Simulation summary

According to DFT-PBEsol, a neutral Cu monovacancy in CoCuSnBi [#156] (vs. pure elements, 36 atoms/cell) has an E_f of 0.37 eV.
At the DFT-HSE06 level, a neutral Pt vacancy (6-fold site) in ThPtAl [P31m] (54-atom cell, from the pure elements) (remark: doubtful: it includes the strain energy of another functional's geometry) shows an E_f of 4.89 eV.
At the HSE06+D3(BJ) level, a neutral N monovacancy in AgNCO [#63] (vs. pure elements, 32 atoms/cell) (remark: doubtful: it includes the strain energy of another functional's geometry) shows an E_f of -0.55 eV.
According to SevenNet-0 (machine-learned potential), a neutral Pb monovacancy (site 1 of 4) in Pb7SeTe6 [#2] (vs. pure elements, 28 atoms/cell) has an E_f of 0.97 eV.
At the r²SCAN+D4 level, a neutral P-on-Sb antisite (site 1 of 4) in In2Al3PSb4 [Imm2] (50-atom cell, from the pure elements) (remark: doubtful: it includes the strain energy of another functional's geometry) shows an E_f of -0.29 eV.
According to r²SCAN+SOC, a neutral Cu antisite on the W site (14-fold site) in W2RuCuAl4 [#25] (vs. pure elements, 32 atoms/cell) has an E_f of -0.39 eV.
At the DFT-HSE06 level, a neutral Cl vacancy in CsCaSbCl6 [P312] (27-atom cell, from the pure elements) shows an E_f of 2.74 eV.
At the DFT-r2SCAN level, a neutral Cd interstitial in Cd6S2Se3Te [Pm] (24-atom cell, from the pure elements) shows an E_f of 2.59 eV.